HfO<sub>2</sub>, O recoil, baddeleyite-type monoclinic cell, a < b < c, β = 99°, recoil atom bonded to 3 Hf, 192-atom supercell at 0 K, PKA direction [-0.48 0.21 1], 46° off the direction to a bonded neighbour, impact parameter 1.1 Å to the O atom 2.5 Å ahead, single trajectory, PKA energy 88.7 eV
functional: r²SCAN molecular dynamics
remark: the pseudopotentials are a few % off in the closest collision
E<sub>pot</sub>(t = 27.49 fs) − E<sub>pot</sub>(perfect crystal): 54.35 eV
E<sub>pot</sub>(t = 41.47 fs) − E<sub>pot</sub>(perfect crystal): 32.74 eV
E<sub>pot</sub>(t = 61.79 fs) − E<sub>pot</sub>(perfect crystal): 42.77 eV
E<sub>pot</sub>(t = 92.92 fs) − E<sub>pot</sub>(perfect crystal): 59.32 eV
E<sub>pot</sub>(t = 138.65 fs) − E<sub>pot</sub>(perfect crystal): 53.69 eV
E<sub>pot</sub>(t = 207.67 fs) − E<sub>pot</sub>(perfect crystal): 42.59 eV